First-principles data

| formula | space group | system | functional | theoretical band gap Eg [eV] |
|---|---|---|---|---|
| (0001) ordered Sn₀.₅Ge₀.₅ surface | P6₃/mmc, hexagonal | film thickness: 21.2 Å, termination: H | PBEsol | 0.00 |